| Formula | System | Theory | Remark | Result |
|---|---|---|---|---|
| gas-phase reaction CH3NC(CH3)NCO → CH3NCCH2 + NHCO | - | rev-vdW-DF2//ωB97M-V | the same calculation in ωB97M-V missed its lab check on main-group barriers | transition-state enthalpy relative to reactants at 298 K, one step 163.3 kJ/mol |
| the gas-phase reaction S(OEt)2 → SH(OEt) + MeCHO | - | r²SCAN-D4//PBE0-D3(BJ) | not checked against measurements | HTS − H_reactants at 298 K, single step 181.8 kJ/mol |
| the gas-phase reaction MoCp2H2 + NH3 → MoCp2H(NH2) + H2 | - | r²SCAN-D4//PBE0-D3(BJ) | not checked against measurements; the barrier from the reactants' complex may be much higher | enthalpy of activation at 298 K (one step, relative to separated reactants) 236.8 kJ/mol |
| the gas-phase reaction Si(CH3)3(N(CH3)2) + cyclo[CH2SiH2CH2SiH2] → Si(CH3)3(CH2SiH2CH2SiH2N(CH3)2) | second reactant: a molecular model of a carbosilane ring of two Si; surface modeled: a low-k organosilicate | ωB97M-V//ωB97X-D3(BJ) | not checked against measurements | activation enthalpy ΔH‡ at 298 K for the singlet pathway from isolated reactants 129.7 kJ/mol |
| gas-phase reaction PH2(OtBu) → PH2(OH) + Me2C=CH2 | - | ωB97M(2)//PBE0-D3(BJ) | not checked against measurements | HTS − H_reactants at 298 K, single step 227.8 kJ/mol |
| gas-phase reaction MoH2Cp2 + HOSiH2OSiH2OH → MoH(OSiH2OSiH2OH)Cp2 + H2 | second reactant: a molecular model of a pair of neighbouring silanols; surface modeled: silica | PW6B95-D3(BJ)//ωB97X-D3(BJ) | not checked against measurements; a proton relay through the neighboring OH wasn't searched, and can be far lower | activation enthalpy ΔH‡ at 298 K for the singlet pathway from isolated reactants 140.0 kJ/mol |
| the gas-phase addition OsO4 + H2 → OsH(O)3(OH) | - | ωB97M-V//ωB97X-D3(BJ) | not checked against measurements | activation enthalpy ΔH‡ at 298 K for the singlet pathway from isolated reactants 229.7 kJ/mol |
| gas-phase reaction MoO(NMe2)4 → Mo(O)H(NMe2)3 + MeN=CH2 | - | PBE0-D3(BJ) | not checked against measurements | HTS − H_reactants at 298 K, single step 181.7 kJ/mol; one-step activation entropy at 298 K and 1 bar -24 J/(mol K) |
| silylation channel of the gas-phase SiH2Cl2 + Si2Cl6 reaction leading to SiH2ClSiCl3 + SiCl4 | - | ωB97M-V//ωB97X-D3(BJ) | not checked against measurements | activation enthalpy ΔH‡ at 298 K for the singlet pathway from isolated reactants 255.6 kJ/mol |
| gas-phase reaction Si(iBu)4 → SiH(iBu)3 + Me2C=CH2 | - | ωB97M(2)//PBE0-D3(BJ) | not checked against measurements | HTS − H_reactants at 298 K, single step 334.3 kJ/mol |
| gas-phase reaction TaBr5 + HF → TaFBr4 + HBr | - | r²SCAN-D4//PBE0-D3(BJ) | not checked against measurements; the reactants first form a complex; the barrier from the reactants' complex may be much higher | enthalpy of activation at 298 K (one step, relative to separated reactants) -13.7 kJ/mol |
| Cu(C2H5)(acac) + Zn(C2H5)(acac) product channel of the gas-phase Cu(acac)2 + Zn(C2H5)2 reaction | acac: acetylacetonate | ωB97M-V//ωB97X-D3(BJ) | not checked against measurements; the saddle lies below the separated products | activation enthalpy at 298 K relative to the separated reactants on the doublet surface -25.5 kJ/mol |
| gas-phase reaction Si2H6 → SiH3SiH + H2 | - | CCSD(T)//PBE0-D3(BJ) | the same calculation in ωB97M-V missed its lab check on main-group barriers; the saddle lies below the separated products | transition-state enthalpy relative to reactants at 298 K, one step 215.9 kJ/mol |
| gas-phase reaction Mg(tBu)2 → MgH(tBu) + Me2C=CH2 | - | r²SCAN-D4//PBE0-D3(BJ) | not checked against measurements | HTS − H_reactants at 298 K, single step 112.6 kJ/mol |
| the gas-phase reaction SiCl(CH3)3 + cyclo[NHSiH2NHSiH2] → Si(CH3)3(NHSiH2NHSiH2Cl) | second reactant: a molecular model of a silazane ring of two Si; surface modeled: silicon nitride | CCSD(T)//ωB97X-D3(BJ) | not checked against measurements; a structure keeps a stray imaginary mode | activation enthalpy ΔH‡ at 298 K for the singlet pathway from isolated reactants 92.9 kJ/mol |
| gas-phase addition Mo((CH3)3CN)2(N(CH3)2)2 + NH3 → Mo((CH3)3CNH)((CH3)3CN)(N(CH3)2)2(NH2) | - | PBE0-D3(BJ)//ωB97X-D3(BJ) | not checked against measurements | activation enthalpy ΔH‡ at 298 K for the singlet pathway from isolated reactants 95.1 kJ/mol |
| gas-phase reaction La(NMe2)3 + NH3 → La(NH2)(NMe2)2 + HNMe2 | - | ωB97M-V//PBE0-D3(BJ) in PySCF | not checked against measurements; the saddle lies below the separated products; the reactants first form a complex; the barrier from the reactants' complex may be much higher | enthalpy of activation at 298 K (one step, relative to separated reactants) -42.7 kJ/mol |
| gas-phase reaction RuF3 + NH3 → RuF2(NH2) + HF | - | PBE0-D3(BJ) | not checked against measurements; the saddle lies below the separated products; the reactants first form a complex; the products need a change of spin; the barrier from the reactants' complex may be much higher | enthalpy of activation at 298 K (one step, relative to separated reactants) -52.6 kJ/mol; entropy of activation at 298 K and 1 bar (elementary step, from separated reactants) -152 J/(mol K) |
| gas-phase reaction Al(CH2CHCH2)(CH3)2 → Al(CH2CHCH)(CH3) + CH4 | - | CCSD(T)//PBE0-D3(BJ) | the same calculation in ωB97M-V missed its lab check on main-group barriers | transition-state enthalpy relative to reactants at 298 K, one step 206.0 kJ/mol |
| gas-phase reaction TaCl4(NiPr2) → TaHCl4 + iPrN=CMe2 | - | r²SCAN-D4//PBE0-D3(BJ) | not checked against measurements; the saddle lies below the separated products | HTS − H_reactants at 298 K, single step 177.1 kJ/mol |
| gas-phase reaction As(OEt)3 → AsH(OEt)2 + MeCHO | - | ωB97M-V//PBE0-D3(BJ) | not checked against measurements | HTS − H_reactants at 298 K, single step 210.6 kJ/mol; ΔG^‡ for one step at 298 K, 1 bar 216 kJ/mol; ΔG^‡ for one step at 500 K, 1 bar 219 kJ/mol; ΔG^‡ for one step at 700 K, 1 bar 221 kJ/mol |
| gas-phase reaction CoCp(CO)2 + Si(NH2)4 → Co(NHSi(NH2)3)(CO)2 + CpH | second reactant: a molecular model of an amino group; surface modeled: silicon nitride | r²SCAN-D4//ωB97X-D3(BJ) | not checked against measurements; another of the model's groups binds in the highest saddle, which may lie too low | ΔH‡(298 K) relative to separated reactants on the triplet surface 152.2 kJ/mol |
| gas-phase reaction Rh(MeCp)(cod) + NH3 → Rh(NH2)(cod) + MeCpH | cod: 1,5-cyclooctadiene | ωB97M(2)//PBE0-D3(BJ) | not checked against measurements; the saddle lies below the separated products; the barrier from the reactants' complex may be much higher | enthalpy of activation at 298 K (one step, relative to separated reactants) 162.3 kJ/mol |
| gas-phase reaction MoO2Br2 + Si(OCH3)(OSiH3)3 → MoO2(OSi(OSiH3)3)Br + CH3Br | second reactant: a molecular model of a methoxy group; surface modeled: silica | ωB97M-V//ωB97X-D3(BJ) | not checked against measurements | activation enthalpy ΔH‡ at 298 K for the singlet pathway from isolated reactants 187.0 kJ/mol |
| gas-phase protolysis Rh(MeCp)(chd) + HCl → Rh(chd)Cl + MeCpH | MeCpH: 1-methylcyclopentadiene, chd: 1,3-cyclohexadiene | PW6B95-D3(BJ)//ωB97X-D3(BJ) | the same calculation in ωB97M-V missed its lab check on activation energies; the saddle lies below the separated products | activation enthalpy ΔH‡ at 298 K for the singlet pathway from isolated reactants 82.5 kJ/mol |
| gas-phase reaction PH2(tBu) → PH3 + Me2C=CH2 | - | ωB97M(2)//PBE0-D3(BJ) | not checked against measurements | HTS − H_reactants at 298 K, single step 290.2 kJ/mol |
| the gas-phase addition MoOCl4 + H2 → MoH(OH)Cl4 | - | CCSD(T)//ωB97X-D3(BJ) | not checked against measurements; its basis overbinds saddles with such heavy atoms, so the barrier is probably too low | activation enthalpy ΔH‡ at 298 K for the singlet pathway from isolated reactants 213.8 kJ/mol |
| the gas-phase reaction SiF(CH3)3 → SiF(CH2)(CH3) + CH4 | - | rev-vdW-DF2//PBE0-D3(BJ) | the same calculation in ωB97M-V missed its lab check on main-group barriers | transition-state enthalpy relative to reactants at 298 K, one step 337.1 kJ/mol |
| the gas-phase reaction Ga(NEt2)3 + HF → GaF(NEt2)2 + HNEt2 | - | PBE0-D3(BJ) | not checked against measurements; the reactants first form a complex; the barrier from the reactants' complex may be much higher | enthalpy of activation at 298 K (one step, relative to separated reactants) -51.4 kJ/mol; entropy of activation at 298 K and 1 bar (elementary step, from separated reactants) -146 J/(mol K) |
| gas-phase reaction SiF3CH3 → CH3F + SiF2 | - | RPBE//PBE0-D3(BJ) | the same calculation in ωB97M-V missed its lab check on main-group barriers | transition-state enthalpy relative to reactants at 298 K, one step 449.3 kJ/mol |
| gas-phase reaction TiCp2Me2 + H2O → TiCpMe2(OH) + CpH | - | ωB97M-V//PBE0-D3(BJ) | not checked against measurements; the barrier from the reactants' complex may be much higher | enthalpy of activation at 298 K (one step, relative to separated reactants) 97.9 kJ/mol; activation Gibbs energy ΔG‡ at 298 K and 1 bar for a single step, with separated reactants as the zero of energy 139 kJ/mol; activation Gibbs energy ΔG‡ at 500 K and 1 bar for a single step, with separated reactants as the zero of energy 167 kJ/mol; activation Gibbs energy ΔG‡ at 700 K and 1 bar for a single step, with separated reactants as the zero of energy 195 kJ/mol |
| gas-phase reaction SiHMe3 + H2O → SiMe3(OH) + H2 | - | ωB97M(2)//PBE0-D3(BJ) | not checked against measurements; the barrier from the reactants' complex may be much higher | enthalpy of activation at 298 K (one step, relative to separated reactants) 160.3 kJ/mol |